At the r2SCAN+rVV10 level, a surface Ni atom (bonded to 6 Al and 4 Ni, and to Al of the adsorbate; 0.2 Å below the adsorbate-free surface's top heavy atom) beside intact adsorbed AlHMe2 on clean (110) surface of NiAl (adsorbed at an areal density of 1.08/nm²) (remark: partly dissociated, with a bond stretched by over 18%) shows a shortest Ni–Al bond length of 2.39 Å, a longest Ni–Al bond of 2.50 Å, a shortest Ni–Ni bond length of 2.81 Å, a length of the longest nickel–nickel bond of 2.90 Å and a surface–adsorbate Ni–Al bond length of 2.55 Å.